{"compound": "ZrS2 (zirconium(IV) sulfide)", "system": "nanosheet, biaxially strained in plane by +0.75%", "method": "DFT-r2SCAN", "lowest zone-centre optic mode frequency (negative when imaginary) [1/cm]": 155.6}
{"compound": "rhombohedral bismuth", "method": "BLYP", "remark": "doubtful: it relaxed to a cell whose proportions differ from the given one's by over 8%", "lowest zone-centre optic mode frequency (negative when imaginary) [1/cm]": 90.31}